Computed values

Compound; Case; Functional; Remark; Result
sphalerite (ZnS); S on the Zn site, μ_tot(q = +2) = 0 μB, μ_tot(q = +1) = 1 μB; HSE06; "the spin is unsure; a lower electronic state was found; such values missed their lab check"; "relaxation energy (charge +2, from the geometry of charge +1) 0.54 eV; Huang Rhys factor (charge +2, from the geometry of charge +1) 22; effective phonon energy (charge +2, along the +2/+1 configuration coordinate) 23 meV; relaxation energy (charge +1, from the geometry of charge +2) 1.23 eV; Huang Rhys factor (charge +1, from the geometry of charge +2) 65; effective phonon energy (charge +1, along the +2/+1 configuration coordinate) 18 meV"
C adatom on bare InP(110); -; r2SCAN+rVV10; "not checked against measurements; the adatom is only metastable, as it can enter the surface; a lower site may have been missed; the adatom is metastable, as it's lower once it enters or rearranges the surface"; adsorption energy from the free atom (negative if bound) -3.978 eV